{"formula": "IO₆PtRb", "sg": "P312, no. 149", "case": "lattice fixed to that of KPtO₆I", "xc": "HSE06", "theoretical electronic band gap [eV]": 3.6}
{"formula": "BaZn2P2", "sg": "P-3m1", "xc": "vdW-DF-cx", "theoretical electronic band gap [eV]": 0.5}
{"formula": "AlAs₂Ga₃N₂", "sg": "Pm, no. 6", "case": "-1% biaxial strain parallel to (001)", "xc": "HSE06", "theoretical electronic band gap [eV]": 0.0}
{"formula": "α-PbO", "sg": "P4/nmm", "xc": "rVV10", "theoretical electronic band gap [eV]": 1.2, "measured": "band gap = 1.92 eV (α-PbO litharge, tetragonal)"}
{"formula": "Fe6IrAl", "sg": "R-3m", "xc": "HSE06", "theoretical electronic band gap [eV]": 0.0}
{"formula": "ordered Si₀.₅Ge₀.₃₇₅Sn₀.₁₂₅", "sg": "Amm2, no. 38", "case": "2 GPa", "xc": "HSE06", "theoretical electronic band gap [eV]": 0.5}
{"formula": "CN", "sg": "F4̄3m, no. 216", "xc": "HSE06", "theoretical electronic band gap [eV]": 0.0}
{"formula": "AlGaMgS₃Se", "sg": "P1, no. 1", "xc": "SCAN", "theoretical electronic band gap [eV]": 3.2}
{"formula": "SnO₂ (tin oxide)", "sg": "P4₂/mnm, no. 136", "case": "lattice fixed to that of TiO₂", "xc": "B3LYP", "theoretical electronic band gap [eV]": 5.0, "measured": "unstrained SnO2 (P42/mnm): band gap = 3.5 eV (approximate)"}
{"formula": "Hf2Pt3Si4", "sg": "P-3m1", "xc": "WC", "theoretical electronic band gap [eV]": 0.0}
{"formula": "intermetallic CrIr₃", "sg": "Pm3̄m, no. 221", "case": "[110]–[001] shear strain: +2.25%", "xc": "AM05", "theoretical electronic band gap [eV]": 0.0}
{"formula": "AuGaCl₄ (gold gallium chloride)", "sg": "I4̄, no. 82", "xc": "GW (G0W0 from r2SCAN)", "theoretical electronic band gap [eV]": 4.2}
{"formula": "GaAl4B3As8", "sg": "Cm", "xc": "HSE06@PBE", "theoretical electronic band gap [eV]": 1.2}
{"formula": "Al₄In₂N₃Sb₃", "sg": "P3m1, no. 156", "xc": "WC", "theoretical electronic band gap [eV]": 0.0}
{"formula": "Ba2BiVN4", "sg": "P4mm", "xc": "HSE06", "theoretical electronic band gap [eV]": 0.0}
{"formula": "ordered InAs₀.₈₇₅Sb₀.₁₂₅", "sg": "R3, no. 146", "case": "uniaxially strained by +3% along [112̄0]", "xc": "PBE0", "theoretical electronic band gap [eV]": 0.8}
{"formula": "HfTiNi₂Si₂ (hafnium titanium nickel silicide)", "sg": "R3m, no. 160", "case": "(0001) in-plane biaxial strain of -1.5%, no out-of-plane cell relaxation", "xc": "TM", "theoretical electronic band gap [eV]": 0.7}
{"formula": "intermetallic Zn₂Al₃", "sg": "P3̄m1, no. 164", "xc": "HSE06", "theoretical electronic band gap [eV]": 0.0}
{"formula": "intermetallic Au₅Zn₄Al", "sg": "P4/mmm, no. 123", "case": "lattice fixed to that of Pd₅Zn₄Al", "xc": "optB88-vdW", "theoretical electronic band gap [eV]": 0.0}
{"formula": "Ga2Te2ClBr", "sg": "P1", "case": "P1 order", "xc": "rVV10", "theoretical electronic band gap [eV]": 0.8}
{"formula": "Rb₄HfS₄ (rubidium hafnium sulfide)", "sg": "I4̄2m, no. 121", "xc": "HSE06", "theoretical electronic band gap [eV]": 3.3}
{"formula": "MgGeF6", "sg": "P-31c", "xc": "HSE06", "theoretical electronic band gap [eV]": 8.5}
{"formula": "ZrSnTe₄ (zirconium tin telluride)", "sg": "Imm2, no. 44", "xc": "HSE12s", "theoretical electronic band gap [eV]": 0.0}
{"formula": "SSe₃Sn₃Te₂", "sg": "P3m1, no. 156", "xc": "r2SCAN-L", "theoretical electronic band gap [eV]": 0.0}